Computed values

trigonal Hg₈ZnS₃Te₆ (P31m, no. 157) was studied in r2SCAN0 (remark: doubtful: it includes the strain energy of another functional's geometry), where its energy relative to the composition-weighted average of Hg₃STe₂ and Zn₃STe₂ in their P3m1 forms equals 12.58 meV/atom.